Relaxed structures from a DFT study of CH3NC(CH)N adsorbed on Al/Cu-terminated θ-CuAl2(101)

They can include metastable forms and reference structures, such as a clean host or a free molecule. Learned potentials proposed many of the starting structures, and made any amorphous part.

A slab (Al48C3Cu24H4N2), relaxed in rev-vdW-DF2 with the first 30 atoms held:
81
Lattice="12.0884 0 0 -3.0221 11.6434 0 0 0 22.5" pbc="T T F"
Al 3.979 2.763 6
Al 10.023 2.763 6
Al 0.957 6.644 6
Al 7.001 6.644 6
Al -2.065 10.525 6
Al 3.979 10.525 6
Cu 0 1.254 6.348
Cu 6.044 1.254 6.348
Cu 3.022 5.135 6.348
Cu 9.066 5.135 6.348
Cu 0 9.016 6.348
Cu 6.044 9.016 6.348
Al 0.957 3.626 6.696
Al 7.001 3.626 6.696
Al 3.979 7.507 6.696
Al 10.023 7.507 6.696
Al 0.957 11.388 6.696
Al 7.001 11.388 6.696
Al 2.065 1.235 7.896
Al 8.11 1.235 7.896
Al -0.957 5.116 7.896
Al 5.088 5.116 7.896
Al 2.065 8.997 7.896
Al 8.11 8.997 7.896
Cu 3.022 3.607 8.244
Cu 9.066 3.607 8.244
Cu 0 7.488 8.244
Cu 6.044 7.488 8.244
Cu 3.022 11.369 8.244
Cu 9.066 11.369 8.244
Al 5.082 2.062 8.61
Al 11.124 2.08 8.576
Al 2.031 5.966 8.6
Al 8.096 5.972 8.591
Al 5.058 9.848 8.583
Al -0.963 9.852 8.591
Al 6.973 3.561 9.75
Al 10.004 7.476 9.746
Al 7.01 11.335 9.716
Al 0.97 3.577 9.805
Al 4.001 7.448 9.763
Al 0.973 11.314 9.753
Cu 3.024 2.031 10.143
Cu 6.057 5.923 10.147
Cu 3.009 9.801 10.135
Cu 9.062 9.825 10.127
Cu 9.044 2.054 10.159
Cu -0.052 5.942 10.183
Al 1.05 0.446 10.466
Al 6.995 0.535 10.53
Al 3.984 4.366 10.475
Al 10.114 4.352 10.469
Al 0.947 8.275 10.523
Al 6.98 8.357 10.455
Al 11.165 1.905 11.547
Al 2.06 5.915 11.598
Al 5.106 1.987 11.702
Al -1.012 9.745 11.734
Al 5.023 9.796 11.678
Al 7.858 6.129 11.867
Cu 3.084 0.394 12.034
Cu 9.081 0.464 11.985
Cu 5.951 4.284 12.027
Cu 3.068 8.2 12.035
Cu 9.03 8.275 12.017
Cu 0.121 4.282 12.114
N 9.097 4.71 12.063
Al -1.118 6.827 12.346
Al 1.729 10.302 12.346
Al 7.709 10.354 12.339
Al 1.711 2.452 12.352
Al 8.077 2.995 12.43
Al 4.711 6.417 12.359
C 9.811 4.497 13.283
C -1.113 5.249 13.558
N 9.215 3.472 13.923
H -0.666 5.143 14.552
H 10.82 2.666 15.043
C 9.755 2.939 15.158
H 9.194 2.038 15.438
H 9.675 3.671 15.978

A slab (Al48C3Cu24H4N2), relaxed in rev-vdW-DF2 with the first 30 atoms held:
81
Lattice="12.0884 0 0 -3.0221 11.6434 0 0 0 22.5" pbc="T T F"
Al 3.979 2.763 6
Al 10.023 2.763 6
Al 0.957 6.644 6
Al 7.001 6.644 6
Al -2.065 10.525 6
Al 3.979 10.525 6
Cu 0 1.254 6.348
Cu 6.044 1.254 6.348
Cu 3.022 5.135 6.348
Cu 9.066 5.135 6.348
Cu 0 9.016 6.348
Cu 6.044 9.016 6.348
Al 0.957 3.626 6.696
Al 7.001 3.626 6.696
Al 3.979 7.507 6.696
Al 10.023 7.507 6.696
Al 0.957 11.388 6.696
Al 7.001 11.388 6.696
Al 2.065 1.235 7.896
Al 8.11 1.235 7.896
Al -0.957 5.116 7.896
Al 5.088 5.116 7.896
Al 2.065 8.997 7.896
Al 8.11 8.997 7.896
Cu 3.022 3.607 8.244
Cu 9.066 3.607 8.244
Cu 0 7.488 8.244
Cu 6.044 7.488 8.244
Cu 3.022 11.369 8.244
Cu 9.066 11.369 8.244
Al 5.059 2.086 8.583
Al 11.126 2.09 8.591
Al 2.059 5.943 8.61
Al 8.101 5.962 8.576
Al -0.991 9.847 8.6
Al 5.074 9.853 8.591
Al 7.011 3.573 9.717
Al 3.95 7.443 9.749
Al 6.982 11.358 9.746
Al 0.973 3.552 9.753
Al 10.035 7.458 9.805
Al 0.979 11.329 9.763
Cu 3.009 2.039 10.135
Cu 9.062 2.063 10.127
Cu 0.002 5.912 10.143
Cu 3.034 9.804 10.146
Cu 6.021 5.935 10.159
Cu 9.014 9.824 10.183
Al 0.947 0.513 10.523
Al 6.981 0.594 10.455
Al 10.117 4.326 10.466
Al 3.973 4.416 10.53
Al 0.961 8.248 10.475
Al 7.092 8.234 10.468
Al 8.144 5.785 11.545
Al -0.962 9.797 11.598
Al 5.023 2.034 11.678
Al 11.077 1.982 11.734
Al 2.083 5.868 11.702
Al 4.835 10.009 11.868
Cu 3.068 0.437 12.034
Cu 9.03 0.512 12.018
Cu 0.062 4.275 12.034
Cu 6.06 4.345 11.986
Cu 2.927 8.166 12.027
Cu 9.187 8.163 12.115
N 6.075 8.591 12.061
Al 1.728 2.539 12.346
Al 7.709 2.591 12.339
Al 7.947 10.705 12.345
Al -1.31 6.333 12.352
Al 5.052 6.879 12.428
Al 1.688 10.298 12.359
C 6.785 8.379 13.284
C 7.952 9.127 13.559
N 6.184 7.359 13.926
H 8.396 9.023 14.554
H 7.776 6.539 15.056
C 6.715 6.83 15.167
H 6.139 5.942 15.457
H 6.647 7.573 15.978

A slab (Al48C3Cu24H4N2), relaxed in rev-vdW-DF2 with the first 30 atoms held:
81
Lattice="12.0884 0 0 -3.0221 11.6434 0 0 0 22.5" pbc="T T F"
Al 3.979 2.763 6
Al 10.023 2.763 6
Al 0.957 6.644 6
Al 7.001 6.644 6
Al -2.065 10.525 6
Al 3.979 10.525 6
Cu 0 1.254 6.348
Cu 6.044 1.254 6.348
Cu 3.022 5.135 6.348
Cu 9.066 5.135 6.348
Cu 0 9.016 6.348
Cu 6.044 9.016 6.348
Al 0.957 3.626 6.696
Al 7.001 3.626 6.696
Al 3.979 7.507 6.696
Al 10.023 7.507 6.696
Al 0.957 11.388 6.696
Al 7.001 11.388 6.696
Al 2.065 1.235 7.896
Al 8.11 1.235 7.896
Al -0.957 5.116 7.896
Al 5.088 5.116 7.896
Al 2.065 8.997 7.896
Al 8.11 8.997 7.896
Cu 3.022 3.607 8.244
Cu 9.066 3.607 8.244
Cu 0 7.488 8.244
Cu 6.044 7.488 8.244
Cu 3.022 11.369 8.244
Cu 9.066 11.369 8.244
Al 5.097 2.084 8.636
Al 11.112 2.062 8.569
Al 2.007 5.95 8.608
Al 8.099 5.973 8.589
Al 5.054 9.84 8.577
Al -0.971 9.86 8.576
Al 10.027 7.504 9.737
Al 7.019 11.313 9.696
Al 0.964 3.555 9.788
Al 7.014 3.592 9.768
Al 3.982 7.454 9.751
Al 0.969 11.321 9.763
Cu 3.003 2.029 10.145
Cu 6.02 5.924 10.118
Cu 3.006 9.808 10.141
Cu 9.059 9.815 10.135
Cu 9.031 2.024 10.151
Cu -0.074 5.93 10.219
Al 10.112 4.276 10.435
Al 1.013 0.454 10.471
Al 6.986 0.498 10.536
Al 3.923 4.387 10.471
Al 0.934 8.277 10.5
Al 7.029 8.3 10.461
Al 11.112 1.893 11.603
Al 2.011 5.927 11.617
Al 5.033 9.715 11.643
Al 5.003 1.99 11.723
Al -1.02 9.726 11.694
Cu 9.084 0.352 11.943
Al 7.762 6.055 11.893
Cu 3.059 0.377 12.032
Cu 5.899 4.305 11.988
N 9.276 4.942 12.017
Cu 3.035 8.193 12.029
Cu 9.057 8.231 12.035
Cu 0.153 4.23 12.085
Al 7.693 2.625 12.326
Al 1.651 10.241 12.348
Al 7.735 10.298 12.348
Al 1.678 2.385 12.382
Al -1.459 6.4 12.362
Al 4.661 6.413 12.351
C 9.667 4.285 13.225
N -1.251 4.943 13.649
C 8.989 3.196 13.703
H 9.288 2.722 14.641
C -0.739 4.69 14.99
H -0.518 3.619 15.136
H 0.192 5.255 15.133
H 10.619 5.004 15.755

A slab (Al48C3Cu24H4N2), relaxed in rev-vdW-DF2 with the first 30 atoms held:
81
Lattice="12.0884 0 0 -3.0221 11.6434 0 0 0 22.5" pbc="T T F"
Al 3.979 2.763 6
Al 10.023 2.763 6
Al 0.957 6.644 6
Al 7.001 6.644 6
Al -2.065 10.525 6
Al 3.979 10.525 6
Cu 0 1.254 6.348
Cu 6.044 1.254 6.348
Cu 3.022 5.135 6.348
Cu 9.066 5.135 6.348
Cu 0 9.016 6.348
Cu 6.044 9.016 6.348
Al 0.957 3.626 6.696
Al 7.001 3.626 6.696
Al 3.979 7.507 6.696
Al 10.023 7.507 6.696
Al 0.957 11.388 6.696
Al 7.001 11.388 6.696
Al 2.065 1.235 7.896
Al 8.11 1.235 7.896
Al -0.957 5.116 7.896
Al 5.088 5.116 7.896
Al 2.065 8.997 7.896
Al 8.11 8.997 7.896
Cu 3.022 3.607 8.244
Cu 9.066 3.607 8.244
Cu 0 7.488 8.244
Cu 6.044 7.488 8.244
Cu 3.022 11.369 8.244
Cu 9.066 11.369 8.244
Al 5.07 2.079 8.64
Al 11.104 2.057 8.562
Al 2.008 5.953 8.601
Al 8.107 5.972 8.592
Al 5.049 9.84 8.572
Al -0.969 9.864 8.58
Al 0.963 3.541 9.74
Al 3.983 7.451 9.743
Al 10.023 7.518 9.732
Al 7.012 11.314 9.674
Al 7.019 3.575 9.769
Al 0.952 11.334 9.765
Cu 9.059 2.012 10.144
Cu 6.041 5.91 10.122
Cu 2.99 9.806 10.137
Cu 9.056 9.836 10.137
Cu 2.958 2.025 10.171
Cu -0.071 5.945 10.212
Al 10.141 4.264 10.428
Al 0.871 0.524 10.51
Al 6.944 0.515 10.529
Al 3.97 4.358 10.489
Al 0.93 8.284 10.498
Al 7.037 8.291 10.46
Al 2.061 5.947 11.572
Al 5.016 9.664 11.633
Al 5.001 1.988 11.736
Al -1.032 9.726 11.696
Cu 9.005 0.264 11.888
Al 7.794 6.039 11.913
Cu 3.015 0.381 12.034
Al 10.841 2.019 12.046
Cu 0.251 4.273 11.999
Cu 5.969 4.288 12.021
N 9.347 4.955 12.042
Cu 3.027 8.194 12.031
Cu 9.036 8.249 12.032
Al 7.806 2.643 12.319
Al 4.694 6.418 12.344
Al 1.639 10.258 12.338
Al 7.763 10.354 12.335
Al 1.558 2.325 12.435
Al -1.434 6.474 12.351
C 9.817 4.323 13.216
C 9.394 3.009 13.519
N -1.292 5.116 13.748
H 9.606 2.608 14.517
C -0.698 4.826 15.045
H -0.331 3.787 15.095
H 0.153 5.499 15.208
H 10.658 4.98 15.854
